First-principles data

[r2SCAN meta-GGA] Nb4AlC2 (Cmcm): bulk modulus = 215 GPa